[harmonic transition-state theory on optB88-vdW//rev-vdW-DF2] dissociation step cyclo[CH(O)CHCHCHCHCH]_ads → C6H6_ads + O_ads on the Ru(0001) slab (remark: the same calculation in rev-vdW-DF2 missed its lab check on barriers): log10(kf/s⁻¹) at 200 °C = 8.5, log10(kf/s⁻¹) at 300 °C = 9.3, log10(kf/s⁻¹) at 400 °C = 9.9, log₁₀(k_−1/s⁻¹), reverse step, per site with θ = 1 for each reacting adsorbate, T = 300 °C = -3.5
[harmonic transition-state theory on r²SCAN+rVV10//rev-vdW-DF2] MoO2F2* dissociation to MoO2F* + F* on H/Mo(110) with 10.7 H atoms/nm², 1.12 nm² cell (remark: the same calculation in rev-vdW-DF2 missed its lab check on clean surfaces' barriers; may be too fast, as any rise to the separated fragments isn't counted): log10(kf/s⁻¹) at 200 °C = 9.4, log10(kf/s⁻¹) at 300 °C = 10.1, log10(kf/s⁻¹) at 400 °C = 10.5, log10(reaction probability per collision from the gas) at 300 °C, site blocking by the layer ignored = 0.0